First-principles data

r²SCAN run on Cu6TaNbSe8 [F-43m, #216], (111)-oriented surface (remark: may be polar) finished: surface energy per unit area = 0.7 J/m²
r²SCAN run on AuSbO3 [C2/m, #12] (remark: with spin-orbit coupling) finished: energy above the convex hull of competing phases = 54 meV per atom